Simulation summary

Task: estimate the HSE06-D3(BJ)//r2SCAN+rVV10 with a ωB97M-V cluster correction result for the reaction Si-H* + SiHCl3 → Si-Cl* + SiH2Cl2 (ligand's swap with surface hydrogen) on H-saturated Si(100)-2×1 (two H per dimer, one on each Si) (slab area 1.18 nm² per cell) (remark: not checked against measurements).
Answer: activation energy from the adsorbed state 1.74 eV, energy of the activated complex with the isolated reactants taken as zero 1.31 eV, E_a,rev (from adsorbed products) 1.67 eV and largest energy rise from any state to any later state along the reaction coordinate, including product desorption 1.74 eV

Task: estimate the optB88-vdW//r2SCAN+rVV10 result for the reaction C3H9Si* + H2 → C3H10Si + H* at a full inhibitor layer of (diethylamino)trimethylsilane (bound by SiMe3(NEt2) + H* → SiC3H9* + C4H11N; 2.8 per nm²) on amorphous SiO2 with 4.1 OH per nm² (1.45 nm² cell) (remark: r2SCAN+rVV10 missed its lab check on layers' densities and losses; one patch of a glass that a learned potential made; the slab has a lower form).
Answer: activation barrier from the adsorbed state 2.49 eV, transition-state level, with the zero of energy at the separated reactants 2.44 eV, ΔE, separated reactants → adsorbed products 0.81 eV, reaction energy from the separated reactants to the separated products 1.39 eV and desorption energy of the gaseous by-product 0.58 eV